At the HSE06 hybrid DFT level, a Bi-for-Sn substitution in SnAl2Te (#122) (1 out of 8) shows a calculated widest gap near the Fermi level of 1.338 eV and a calculated gap between filled and empty levels of 0.000 eV.
According to DFT (PBEsol), Ru substituting for Rh in RhBO3 (R-3c) (1 in 8) has a substitution energy of 0.08 eV.
According to BLYP, a Co-for-Ru substitution (site 2 of 4) in Ni3Ru7 (#187) (Co doping level: 14.3%) has a density of states within about 0.4 eV of the Fermi level of 1.375 states/eV per atom, a spin polarisation near the Fermi level of -13.02 %, a net spin moment of the cell of 2.001 μB and a largest spin moment on one atom of 1.166 μB.
According to EAM (force field), Co5Mo (#189) has a volume of 11.9 Å³/atom.
At the HSE06 hybrid DFT level, the NiPtFe2 (10-10) surface (#166) (5.3 Å thick) shows a net moment of 1.87 μB/atom.
According to DFT (PBEsol), Na3LaCl6 (R-3) has a volume of 28.1 Å³/atom.
At the DFT-LDA level, Al2AgCuPtRhTi2 (#82) (remark: doubtful: it includes the strain energy of another functional's geometry) shows an energy of formation of -0.61 eV/atom.
According to HSE06 hybrid DFT, Sb substituting for Zr in Tl2ZrS3 (P21/m) (1 in 4) has a calculated widest gap near the Fermi level of 0.902 eV and a calculated gap between filled and empty levels of 0.000 eV.
At the HSE06 hybrid DFT level, HoCu2In (Fm-3m) shows a net moment of 0.86 μB/atom.
According to DFT (PBEsol), Te substituting for Se (site 1 of 2) in Pb8S5Se3 (P-1) (1 in 6) has a lattice constant a of 4.242 Å, a lattice constant b of 9.498 Å, a lattice constant c of 11.23 Å, a mean distance from the doped site to its 6 nearest neighbours of 3.139 Å and a change in volume per atom of 1.078 %.
According to r2SCAN meta-GGA, the GaAgV4C2 (11-20) surface (#187) (4.3 Å thick) has a density of states within about 0.2 eV of the Fermi level of 0.566 states/eV per atom.
According to rVV10, a sheet of Tl2ZrBr6 (R-3) (2 layers) has an electron affinity of 4.22 eV.